{"formula": "barium arsenide (BaAs2)", "sg": "No. 11", "xc": "DFT (LDA)", "calculated band-gap energy [eV]": 0.00}